Simulation summary

We ran PBEsol on Cs2BaZn2Te4 (C2/m) and found that its theoretical bandgap energy is 1.22 eV. When ordered SnTe0.25S1.75 (P3m1) (biaxially strained by +1.5% in the (0001) plane) is calculated with HSE06+D3(BJ), the theoretical bandgap energy is 1.56 eV. When potassium gallium disulfide (KGaS2) (C2) is calculated with HSE06, the theoretical bandgap energy is 4.16 eV. When Ti2PtSiGe (Immm) is calculated with HISS+SOC, the theoretical bandgap energy is 0.00 eV. We ran evGW0@r2SCAN on Al2PAs (Pmn21) (-2.4% uniaxial strain along [010]) and found that its theoretical bandgap energy is 2.38 eV. We ran HSE06 on Ti2NbCu6Al3 (P4/mmm) (-1.5% biaxial strain parallel to (001), zero out-of-plane strain) and found that its theoretical bandgap energy is 0.00 eV. When V2Mn3CoSn2 (R3m) is calculated with HSE06 (remark: doubtful), the theoretical bandgap energy is 0.82 eV. We ran HSE06 on Fe6GaIn (P4/mmm) (remark: doubtful: it relaxed to a cell whose proportions differ from the given one's by over 8%) and found that its theoretical bandgap energy is 0.00 eV. We ran LDA on VZrPt2S8 (P3m1) (at 1 GPa) and found that its theoretical bandgap energy is 0.00 eV. We ran HSE06 on Mn7NiN2 (P4/mmm) (on the lattice of Mn7PdN2) (remark: doubtful) and found that its theoretical bandgap energy is 0.00 eV. We ran PBEsol0 on PbZn5Se2Te4 (P3m1) (on the lattice of HgZn5Se2Te4) and found that its theoretical bandgap energy is 2.02 eV. We ran HSE06 on dialuminum tritelluride (Al2Te3) (I4_1md) (at the lattice parameters of Ga2Te3) and found that its theoretical bandgap energy is 2.29 eV. When unstrained Al2Te3 (phase not stated) is measured, the band gap is 2.5 eV.